Computed values

Calculations on the (001) surface of NdRuSi (space group P4/nmm) with RPBE (remark: on (001), nearest to Si) yield a barrier to splitting gaseous N2 in RPBE of 0.95 eV, an energy of N2's fragments side by side in RPBE of -1.63 eV and a transition-state energy for splitting N2 in RPBE of 0.95 eV.

Calculations on a Li$_3$Ca$_3$Cu$_2$P$_2$(0001) slab (space group No. 160) with RPBE yield a barrier to splitting gaseous N2 in RPBE of 1.93 eV, a barrier to splitting adsorbed N2 in RPBE of 2.04 eV, a transition-state energy for splitting N2 in RPBE of 1.93 eV, an adsorption energy of whole N2 in RPBE of -0.12 eV and an energy of N2's fragments side by side in RPBE of 0.53 eV.